DFT results

formula & space group & system & theory & remark & result \\
\hline
Cd1 Na2 Se4 Si1 & I$\bar{4}$2m, No. 121 & - & HSEsol & - & volume 23.2 Å³ per atom \\
Cu3 Nb2 O8 & P$\bar{1}$, No. 2 & Lu substitutional on Nb (Lu$_{Nb}$), substituted fraction x = 1/4 & r2SCAN+D3(BJ) & not the ground state & net spin moment of the cell 4 μB; largest spin moment on one atom 0.704 μB \\